crystal; space group; case; theory; remark; result
adsorbed MoCl₄ on Si-terminated Mo₃Si(110) carrying 5.9 pre-adsorbed I per nm²; -; supercell area of 1.35 nm²; optB88-vdW//rev-vdW-DF2; "the same calculation in rev-vdW-DF2 missed its lab check on clean surfaces; it may split as it lands; it binds differently on the clean surface"; change in adsorption energy relative to the clean surface (positive = weaker binding) 2.70 eV
surface-bound Al(CH₃) on the (100) facet of iridium; -; supercell area of 1.19 nm²; rev-vdW-DF2; -; "work function Φ at 0.8 nm⁻² 5.56 eV; Bader net charge per adsorbed species (mean) at 0.8/nm² 1.38 e; work function Φ at 6.7 nm⁻² 5.10 eV; Bader net charge per adsorbed species (mean) at 6.7/nm² 1.35 e; work function Φ at 8.4 nm⁻² 5.03 eV; Bader net charge per adsorbed species (mean) at 8.4/nm² 1.36 e"
3-atom nickel nucleus on the clean RuO₂(110) surface; -; lowest-energy isomer identified, without surface reaction; DFT-PBEsol; "the same calculation in r2SCAN+rVV10 missed its lab check; rests on an intact structure that is metastable against reacting with the surface; the slab's magnetism may be an artefact"; "formation energy per atom relative to the bulk metal 1.23 eV; average binding energy per atom of the supported cluster, free-atom reference (positive = bound) 4.23 eV"
gaseous CrO2(OH)(OtBu); -; name: (tert-butoxo)(hydroxo)dioxochromium; binary-encounter-Bethe (BEB) theory on Hartree-Fock orbitals with an ωB97M-V threshold; "not checked against measurements; its ionization threshold is unsure"; "electron-impact TICS at 12 eV 0.124 Å²; electron-impact TICS at 15 eV 0.756 Å²; electron-impact TICS at 20 eV 3.94 Å²; electron-impact TICS at 30 eV 9.71 Å²; electron-impact TICS at 50 eV 15.4 Å²; electron-impact TICS at 70 eV 17.3 Å²"
In-Ga-Zn oxide (amorphous, 5:1:6 metal atomic ratio); -; "Zn atom (bonded to 4 O; 3.10 Å from the defect) at an O vacancy holding one H (charge -1; as H on metal; the missing O was bonded to 2 In and 2 Zn; nearest metals Zn at 2.0 Å, In at 2.0 Å, Zn at 2.2 Å, In at 2.4 Å and Zn at 3.1 Å)"; HSE06 on r2SCAN geometries; "such values missed their lab check; a learned potential made the glass; it may ionize in a larger cell; metals trap two of the electrons, and in HSE06 such forms are almost never as stable as charge +1"; zinc-67 quadrupolar coupling C_Q 11.2 MHz
MoP; P-6m2; Ga migration by the vacancy mechanism, on P's site, paired with a vacancy of P, rich limits set by the pure elements or spontaneous vacancies, ignoring other compounds; optB86b-vdW on r2SCAN geometries; "the same calculation in r2SCAN missed its lab check; diffusion in real samples may be far faster"; "activation energy of diffusion with equilibrium vacancies, Mo-rich 3.67 eV; activation energy of diffusion with equilibrium vacancies, P-rich 5.05 eV"
In-Ga-Zn oxide (amorphous, 3:2:1 metal atomic ratio); -; "In atom (with a share of the trapped electrons; neighbours O at 2.07, 2.17, 2.20 and 2.27 Å; nearest metal In at 2.79 Å; 2.82 Å from the defect) at interstitial H (charge -1; as a hydroxyl; nearest metals Ga at 2.4 Å, In at 2.8 Å, In at 3.0 Å, In at 3.2 Å and Ga at 3.2 Å)"; HSE06 on r2SCAN geometries; "such values missed their lab check, which had only other elements; a learned potential made the glass; it may ionize in a larger cell; metals trap two of the electrons, and in HSE06 such forms are almost never as stable as charge +1; includes a lasting rearrangement of the glass; the sign means little, as η is near 1"; "nuclear quadrupole interaction constant C_Q(¹¹⁵In) -363 MHz; asymmetry η_Q of the quadrupole coupling tensor 0.95"
unsupported (111) nanosheet comprising 6 cationic layers of orthorhombic Pca21-HfO₂; -; polarization along c, 1×2 surface cell, positive and negative polar surfaces bearing 2 OH⁻ and 2 H⁺ respectively, Y-doped (2 on Hf sites, with 1 O vacancy, per 90 Å² cell), dopants in the surface cation layer on the positive side; one-shot HSE06 on r2SCAN+rVV10 orbitals and geometries; the same calculation in r2SCAN+rVV10 missed its lab check; dopant segregation energy E_seg referenced to the film's middle layers (negative when segregation is favoured) -1.762 eV per Y
the gas-phase protolysis Ni(EtCp)2 + HCl → Ni(EtCp)Cl + EtCpH; -; EtCpH: 1-ethylcyclopentadiene; r2SCAN-D4//ωB97X-D3(BJ); the same calculation in ωB97M-V missed its lab check on transition metals' reaction enthalpies; enthalpy of reaction at 298 K 9.8 kJ mol⁻¹
reaction CpH* → cyclo[CCH2CHCHCH]* + H* on Hf/N-terminated HfN(100); -; -; harmonic transition-state theory on r2SCAN+rVV10//rev-vdW-DF2; the same calculation in rev-vdW-DF2 missed its lab check on barriers; "base-10 logarithm of the forward reaction rate constant in s⁻¹ at 200 °C -4.0; base-10 logarithm of the forward reaction rate constant in s⁻¹ at 300 °C -0.8; base-10 logarithm of the forward reaction rate constant in s⁻¹ at 400 °C 1.5; log10(k_rev/s⁻¹) at 300 °C, per site at unit coverages 2.4; base-10 logarithm of the reactive sticking coefficient at 300 °C 0.0"
rearranged a-Si₃N₄ with F and NH, loaded with 1.7 adsorbed HF per nm²; -; removal of one surface atom as NH3(g), 1.16 nm² supercell; r2SCAN+rVV10; "not checked against measurements; a rebuilt layer, which a real surface needn't reach; an upper bound; one patch of a glass that a learned potential made"; E_removal (easiest site found, any ligands from the surface) 3.52 eV
zincblende AlN with 8.33% of the cations replaced by Si and 8.33% of the anions by C; -; fully relaxed Al₄₄Si₄C₄N₄₄ supercell, one special quasi-random structure; DFT (LDA); not checked against measurements; lattice parameter a 4.343 Å
amorphous In-Zn oxide (In:Zn = 1:2); -; Zn atom (bonded to 4 O at 1.89 to 2.03 Å) (the lower in coupling of 2 such), defect-free, quenched sample 7; r2SCAN with semicore states; "such values missed their lab check; a learned potential made the glass"; zinc-67 quadrupolar coupling C_Q -16.9 MHz
transition state of the gas-phase reaction CoCp(CO) + Si(OOH)(OSiH3)3 → CoH(OOSi(OSiH3)3)Cp(CO); -; "singlet path; second reactant: a molecular model of a hydroperoxide; surface modeled: silica"; ωB97X-D3(BJ); -; "modulus of the imaginary frequency ω‡ 1185 cm⁻¹; Hirshfeld group charge Q of the atoms originating from the first reactant 0.15 e"
hydroxylated monoclinic HfO2(-111), with 2.3 terminal OH and 2.3 bridging OH per nm²; -; "band of the bend of OH bonded to Al and Hf (the higher in wavenumber of 2 such; one mode per cell) at the reacting site after the step O-H* + AlEt3 → O-AlEt2* + C2H6, 1.3 nm² cell"; r2SCAN+rVV10; the product may have lower forms; weight of the assigned motion in the band 76 %
a shorted capacitor of polar (Pca21) ZrO2 (001) between Mo(110) electrodes; -; 8 cation planes thick, bcc Mo strained to fit the film, abrupt single-domain model, polarization counted from cubic fluorite, with 1 O added for each outermost cation at its top interface, polarized away from the top interface, planes counted from the interface that the polarization points away from; r2SCAN+rVV10; not checked against measurements; "polar cation–anion off-centring along the film normal in cation layer 1 0.30 Å; polar cation–anion off-centring along the film normal in cation layer 2 0.26 Å; polar cation–anion off-centring along the film normal in cation layer 3 0.27 Å; polar cation–anion off-centring along the film normal in cation layer 4 0.27 Å; polar cation–anion off-centring along the film normal in cation layer 5 0.28 Å; polar cation–anion off-centring along the film normal in cation layer 6 0.28 Å"
interstitial H₂ in an amorphous In–Ga–Zn oxide with atomic ratio In:Ga:Zn = 4:1:1; -; -; HISS; "a learned potential made the glass; not checked against measurements"; σ(min. single-hop E_a) over void-adjacent sites (H₂ migration, q = 0) 0.65 eV
zincblende BeO with 4.17% Zn cation substitution; -; fully relaxed Be₄₆Zn₂O₄₈ supercell, one special quasi-random structure; DFT (LDA); not checked against measurements; E − E_wz 10.9 meV per formula unit
SiO₂/strained-Si₀.₇₅Ge₀.₂₅(110) (in-plane lattice constant of Si); -; "O atom (bonded to 2 Si at 1.61 to 1.68 Å with an angle of 140°; 3.3 Å from the defect's centre; 0.8 Å into the amorphous SiO2 from the interface) at a Si dangling bond (backed by three Si, a centre of the Pb family) (charge -1; 0.5 Å into the Si0.75Ge0.25 from the interface) in a stack"; r2SCAN ΔSCF on HSE06 geometries; "atoms' shifts narrowly missed their lab check; one small model of the interface"; O 1s XPS peak shift toward higher binding energy from the average position inside the amorphous SiO₂ before the defect is introduced -1.45 eV
reaction Cu(CF3C(O)CC(CF3)O)(hfac)* → Cu(hfac)* + CF3C(O)CC(CF3)O* on Al/Cu-terminated η2-CuAl(001) (axes b < c < a); -; hfac: hexafluoroacetylacetonate; harmonic transition-state theory on r2SCAN+rVV10//rev-vdW-DF2; "the same calculation in rev-vdW-DF2 missed its lab check on barriers; only an estimate, as no saddle converged"; "base-10 logarithm of the forward reaction rate constant in s⁻¹ at 200 °C 5.7; base-10 logarithm of the forward reaction rate constant in s⁻¹ at 300 °C 7.0; base-10 logarithm of the forward reaction rate constant in s⁻¹ at 400 °C 7.8; log10(k_rev/s⁻¹) at 300 °C, per site at unit coverages 2.1"
Mo(110) (clean surface); -; Ti atom (bonded to 4 O) of intact adsorbed Ti(OiPr)4, coverage = 0.65/nm2; r2SCAN+rVV10; -; "shortest Ti–O bond length 1.82 Å; longest Ti–O bond length 2.02 Å; vertical offset Δz from the highest non-H atom of the pre-adsorption surface 2.5 Å"
m-HfO₂(001)/a-SiO₂ heterostructure; -; "Hf atom (bonded to 6 O at 2.05 to 2.32 Å and 1 Si at 2.82 Å; 1.9 Å from the defect's centre; 1.0 Å into the monoclinic HfO2 from the interface) at an O vacancy (charge 0; 0.6 Å into the amorphous SiO2 from the interface) in a stack"; r2SCAN ΔSCF on HSE06 geometries; "atoms' shifts narrowly missed their lab check; one small model of the interface; the frozen core made Hf's shifts 21% too large in test molecules"; Hf 4f BE shift vs. the mean BE inside defect-free m-HfO₂ 0.27 eV
aqueous-phase, H₃PO₄-facilitated hydrolysis of the B-N linkage in the B(NH₂)(OH)-NHB(NH₂)₂ cluster model of boron nitride; -; 3 additional explicit H₂O, etchant at 1 mol L⁻¹, associative reaction path; PBE0-D3(BJ)/SMD//B3LYP-D4; "this method missed its lab check; probably overstates the barrier, as another protonated group would leave first"; "effective activation Gibbs energy at 25 °C (maximum rise above the lowest preceding minimum, reactants included) 32.2 kJ mol⁻¹; log10 of the reaction rate per bond in 1/s from the Eyring equation at 25 °C with 1 M etchant 7.2"
single O₂ molecule on a suspended h-BN monolayer with a two-ring decavacancy whose 8 edge atoms are each saturated by a single H; -; held in the shallow physisorption minimum on the upper side, the relaxed defect lacking up-down symmetry; r2SCAN+rVV10; the molecule can also react with the sheet; "height of its centre of mass above the sheet's mid-plane 1.97 Å; centre-of-mass distance from the centre of the defect measured parallel to the sheet 0.05 Å; acute angle of the molecular axis to the layer normal 89 degrees; q_Bader(molecule) -0.01 e; shortest O(molecule)–H(sheet) distance 2.62 Å; intramolecular O-O bond length 1.224 Å"